Formula; System; Method; Remark; Result
H-covered Si(001)-2×1; "reaction Si3H8(g) + H* → SiH3* + Si2H6(g) (exchange with a surface group; the molecule's Si atom gives one of its own H atoms to the leaving group, and takes the surface's) at a surface Si atom, 2.36 nm² cell"; HSE06-D3(BJ)//r²SCAN+rVV10; not checked against measurements; "activation barrier relative to the adsorbed state 1.84 eV; apparent activation energy (TS relative to the separated reactants) 1.18 eV; reverse barrier from the adsorbed products 1.89 eV; ΔE‡_overall, largest rise from any state to a subsequent one, desorption step included 1.84 eV"
α-cristobalite SiO2(101) with 4.9 Cl per nm²; "reaction BuSH → SBu* + H* (by S-H scission, opening one of the surface's Si-O bonds; BuSH = butanethiol), 1.63 nm² cell"; HSE06-D3(BJ)//r²SCAN+rVV10; "r2SCAN+rVV10 missed its lab check on barriers; a lower path may exist"; "activation energy from the adsorbed state 2.07 eV; apparent barrier (transition state vs. separated reactants) 1.59 eV"